Simulation summary

At the HSE06 on r²SCAN geometries level, a Ga atom (bonded to 4 O; 3.77 Å from the defect) at an O vacancy (charge 0; the missing O was bonded to 2 In, 1 Ga and 1 Zn; nearest metals Ga at 1.6 Å, Zn at 1.7 Å, In at 2.5 Å, In at 3.2 Å and Ga at 3.8 Å) in amorphous InGaZnO4 of low density (5.24 g/cm³) (remark: such values missed their lab check; a learned potential made the glass) shows a C_Q(⁷¹Ga) of -5.9 MHz. At the HSE06 on r²SCAN geometries level, a Ga atom (bonded to 5 O; 3.86 Å from the defect) at interstitial H (charge -1; as H on metal; nearest metals Ga at 1.5 Å, Ga at 2.7 Å, Ga at 2.9 Å, Ga at 3.1 Å and Ga at 3.4 Å) in Ga2O3 with an amorphous structure (remark: such values missed their lab check; a learned potential made the glass; usually not the lowest form at this charge) shows a C_Q(⁷¹Ga) of -11.0 MHz.